Simulation summary

Crystal  Symmetry  Case  Functional  Remark  Result
CdI2-type YbI2  -  -  r²SCAN+D3(BJ)  doubtful: two programs disagree under rVV10  directional harmonic mean hole mass ⟨1/mh*⟩⁻¹ 6.456 mₑ
cubic SrSnO3  Pm-3m  (111) in-plane biaxial strain of +1.5%  AM05  -  directional harmonic mean hole mass ⟨1/mh*⟩⁻¹ 1.002 mₑ; total energy per atom referenced to zero strain 5.043 meV atom⁻¹; mean in-plane stress σ∥ (positive = tensile) 4.178 GPa